GaNb3O6 [P6_3/mcm, #193], (0001) face / r²SCAN / surface energy: 0.5 J/m²
As23Se2S24Br23 [P1, #1], (1 0 1) face / r²SCAN+rVV10 / surface energy: 0.2 J/m²
CuO2 [Pnnm, #58], (1 1 0) face / r²SCAN+U+rVV10 (remark: may be polar) / surface energy: 1.4 J/m²
Cd30SnSe21S11 [Cm, #8], (0 1 0) face / r²SCAN / surface energy: 0.4 J/m²
Nb3Ir3Pt2 [P4_2/n, #86], (1 0 1) face / r²SCAN / surface energy: 2.7 J/m²
CaLaGe3 [Fmmm, #69], (1 0 1) face / r²SCAN / surface energy: 0.6 J/m²
Pb2PtSn3O12 [Cmmm], (010) surface / r²SCAN+rVV10 / surface energy: 1.4 J/m²
HfNi3 [P6_3/mmc, #194], (20-21) face, spin polarisation off / r²SCAN / surface energy: 2.5 J/m²
Hf4ZnN2 [Cmcm], (023) surface / r²SCAN / surface energy: 2.1 J/m²
CaNi5Pt42 [P-3m1, #164], (0001) face / r²SCAN / surface energy: 1.3 J/m²
HfSnO4 [Pmmm, #47], (3 1 0) face / r²SCAN / surface energy: 1.5 J/m²
TiSb2 [Pnma, #62], (2 1 0) face / r²SCAN+rVV10 / surface energy: 0.8 J/m²
LiCa7Cu8O16 [Cm, #8], (0 0 1) face / r²SCAN / surface energy: 1.2 J/m²
BaAg2GeS4 [P3_121, #152], (0001) face / r²SCAN+rVV10 / surface energy: 0.6 J/m²
RhPt5 [P-3m1], (0001) surface / r²SCAN / surface energy: 1.5 J/m²
epsilon-InSe [P-6m2], (10-13) surface / r²SCAN+rVV10 / surface energy: 0.6 J/m²
Ti3AlN [Cmcm, #63], (0 1 0) face / r²SCAN / surface energy: 2.4 J/m²
MgZnS2 [P-4m2], (001) surface / r²SCAN / surface energy: 0.7 J/m²
Li3AsO4 [Pmn21], (010) surface / r²SCAN+rVV10 / surface energy: 0.7 J/m²
BeZnGe2As4 [Pc, #7], (0 1 0) face / r²SCAN / surface energy: 0.7 J/m²
CoNiSi2 [P2_1/m, #11], (0 0 1) face, spin polarisation off / r²SCAN / surface energy: 2.2 J/m²
LaPtCd2 [Cmcm], (010) surface / r²SCAN+rVV10 / surface energy: 1.2 J/m²
Sc3Ag2Zn2 [Immm, #71], (1 0 1) face / r²SCAN / surface energy: 1.3 J/m²
tetragonal MoB, (1 1 4) face / r²SCAN / surface energy: 3.1 J/m²